LDA gives Al4 In1 P4 Sb1 (space group R3m) a frequency of the lowest Γ-point optical mode (negative values denote imaginary frequencies) of 41.04 cm^-1.
PBEsol predicts that Hf1 Mg2 Pt3 (space group P4/mmm) has a frequency of the lowest Γ-point optical mode (negative values denote imaginary frequencies) of 74.25 cm^-1.
HSE06 predicts that Al1 Pt1 Ta1 (space group I4mm) has a frequency of the lowest Γ-point optical mode (negative values denote imaginary frequencies) of 109.0 cm^-1.
PBEsol gives ZnTe (space group R3m) a frequency of the lowest Γ-point optical mode (negative values denote imaginary frequencies) of 33.90 cm^-1.